First-principles data

1. In3Ga2As2P3 (R3m): HISS calculated minimum direct energy gap 1.077 eV